With PBE0@PBE, we obtain for GeSi3O8 (Pmmm) (-0.5% uniaxial strain along [001]) a calculated minimum direct band gap of 6.792 eV. Calculations on TaPbSe2 (P-6m2) (+2.25% shear strain between [0001] and [1-100]) with PBE yield a N(E) within ~0.2 eV of E_F of 0.443 states/eV per atom, an average electron speed at the Fermi level of 4.937 10⁵ m/s, an E(ε) − E(0) of 0.277 meV/atom and a shear stress of 0.159 GPa. Calculations on W3Fe (R-3m) with PBE yield a N(E) within ~0.2 eV of E_F of 0.773 states/eV per atom, an average electron speed at the Fermi level of 4.576 10⁵ m/s, a degree of spin polarisation around E_F of 29.94 % and a largest on-site spin moment of 2.203 μB. With PET-OMat-S (machine-learned potential), we obtain for SrAg2BiP (I4mm) a single-crystal elastic constant C44 of 16.99 GPa, a Poisson's ratio (Voigt–Reuss–Hill average) of 0.345, a speed of sound (longitudinal, polycrystalline) of 3.101 km s⁻¹, a transverse wave speed c_T in a polycrystalline solid of 1.508 km s⁻¹ and a θ_D from elastic constants of 173.1 K.